Simulation summary

[r²SCAN+rVV10] C₁₂H₁₉BiCl₂N₂ (P1̄): principal EFG component Vzz at the Bi site = -131 ×10²¹ V/m², asymmetry parameter of the electric field gradient at Bi = 0.08, Bi quadrupolar coupling magnitude = 1341 MHz, highest ν_NQR(Bi) = 223 MHz
[r2SCAN meta-GGA] NbNiPt5 (P4/mmm): Ni quadrupolar coupling magnitude = 13.3 MHz, highest ν_NQR(Ni) = 6.64 MHz